Calculations on Mo₃Rh₂Cu₃ (space group R32) with r2SCAN-L (remark: doubtful: it includes the strain energy of another functional's geometry) yield an E_form of 0.17 eV atom⁻¹.
With DFT-r2SCAN, we obtain for SrCrF6 (space group R-3m) an E_form of -3.32 eV atom⁻¹.